Calculated properties

Within DFT (r2SCAN), La3N3Ni2P2(101) (I4/mmm) (outermost layer Ni, subsurface P) is found to have a WF of 3.39 eV.